According to B3LYP-D4/C-PCM, the third intermediate in the aqueous cleavage of the Ta-O bond of TaO(OH)2-OTaO(OH)2 (a cluster model of Ta2O5) by acetic acid (3 further explicit waters, etchant at 1 mol/L, a path on which the metal first binds the new group; at this point: with the bond whole and a new group other than water on the metal) has a tantalum–oxygen separation along the bond to the leaving group of 2.588 angstrom.

At the HSE06 ΔSCF on r2SCAN+rVV10 geometries level, a C atom (bonded to 2 H and 2 C; C-C 1.51 to 1.52 Å) of intact adsorbed (benzene)(1,3-cyclohexadiene)ruthenium on dried amorphous SiO2, with strained, exposed Si and 1.4 free OH per nm² (coverage 0.69 per nm²) (remark: its lab check passed, but had no case like this; one small patch, and a learned potential made the glass; the surface is metastable, as it has a lower form) shows a C 1s BE (vs. E_vac of the adsorbate-free surface, one-point calibration to experiment) of 291.39 eV.

According to HSE06-D3(BJ)//r2SCAN+rVV10, the etch step (*Ge)2(*GeCl)GeCl + Cl2(g) → (*Ge)(*GeCl)GeCl2 + *GeCl (Cl2 breaking the Ge-Ge back bond) on Ge(100)-(2×1):Cl with one Cl on each dimer atom (1.28 nm² cell) (remark: not checked against measurements) has an adsorption energy before reaction (negative if bound) of -0.20 eV and an energy change from the separated reactants to the product of -1.41 eV.

According to binary-encounter-Bethe (BEB) theory on G0W0 levels//ωB97X-D3(BJ), gaseous InMe3(OMe2) (name: (dimethyl ether)trimethylindium) (remark: not checked against measurements) has an electron energy at the peak of the ionisation cross section of 74 eV.

According to RPBE//r2SCAN+rVV10, a neutral Y atom on Ga's site in H-precovered GaN(0001) (H on three top atoms in four, 1.05 nm² cell) (remark: r2SCAN+rVV10 missed its lab check; includes a rearrangement of the surface) has an energy change on moving the solute from the fifth atomic layer to a covered top-layer site (negative if favourable) of 0.24 eV, an E_seg (atomic layer 5 → threefold site in layer 1, negative = favorable) of -1.29 eV and a segregation energy E_seg in the third atomic layer relative to the fifth (negative if favourable) of -0.05 eV.

According to r2SCAN on HSE06 geometries, scandium replacing zirconium in monoclinic zirconium(IV) oxide in No. 14 (charge 0, spin 1/2, about C1 symmetry) (remark: a lower, rearranged state exists) has a total spin population on the O atoms of 1.05 electrons, a total spin population on the Sc atoms of -0.01 electrons and a total spin population on the Zr atoms of -0.04 electrons.

According to ωB97M-V//r2SCAN+rVV10, the ligand transfer F* + Hhfac → hfac* + HF, which hands hfac to a top Li atom (originally bonded to 5 F) on LiF (100) surface (1.18 nm² cell) (remark: not checked against measurements; the product has a lower form) has a reaction energy from the separated reactants to the separated products of 1.11 eV.

According to DD-r2SCAN, sulfur replacing oxygen complexed with silver replacing zinc in wurtzite zinc monoxide in No. 186 (in its lowest form at each charge) (remark: not checked against measurements) has a lowest principal elastic dipole moment at charge +3 and E_F = E_v (positive sign: defect expands the lattice) of 20.9 eV, an elastic dipole tensor, middle principal component, q = +3, E_F at VBM, positive if the defect expands the lattice of 26.9 eV and a largest principal elastic dipole component, q = +3, Fermi level referenced to and set at the VBM (positive sign for lattice dilation) of 32.4 eV.

According to r2SCAN with HSE06 band edges, chlorine in an interstitial position in C-type dysprosium sesquioxide (in the growth that favours it most, with chemical potentials relative to the elements of -1.25 eV for Cl) (remark: a lower state may be missing; the guest's 4f shell is frozen; not checked against measurements) has a charge-state +1 formation energy (E_F at the VB maximum) of 2.36 eV.

According to r²SCAN, a Zn atom (bonded to 4 O at 1.94 to 2.08 Å) in amorphous GaZnO_x (Ga/Zn = 1/5) (defect-free, quenched sample 3) (remark: such values missed their lab check; a learned potential made the glass) has a zinc-67 quadrupolar coupling C_Q of -19.5 MHz and an EFG tensor asymmetry of 0.80.

According to r2SCAN+rVV10 on rev-vdW-DF2 geometries, an ordered monolayer of the carboxylic acid C13H23F3O2 (R-COOH → RCOO* + ½ H2, R = 12,12,12-trifluorododecyl) on pristine (110) facet of Ta (4.35 molecules per nm², 1 per cell) (remark: not checked against measurements; a carboxylate has bent over, and binds through its carbon too) has a grafting energy per molecule from the vapour onto the ungrafted surface (favourable when negative) of -4.73 eV.

According to LAK with a full core hole on r2SCAN geometries, an O atom (neighbours Zn at 1.90 Å (which has 4 O), Zn at 1.91 Å (4 O), Zn at 1.93 Å (4 O)) in amorphous GaZnO_x (Ga/Zn = 1/1) (defect-free, quenched sample 6, 1 eV broadening, energy scale calibrated to ZnO's measured peak) (remark: such values missed their lab check; a learned potential made the glass) has an O K-edge XANES peak energy (peak 5 of 5) of 545.9 eV.